gaseous InCl2(OMe) (name: dichloro(methoxo)indium) was studied in ωB97X-D3(BJ), where its minimum In–Cl distance between central atom and ligand equals 2.283 Å, its maximum centre-to-ligand In–Cl distance equals 2.298 Å, its d(In–O) equals 1.951 Å, its ∠Cl–In–Cl equals 121 deg, its smallest Cl–In–O valence angle equals 118 deg and its largest ∠Cl–In–O equals 121 deg.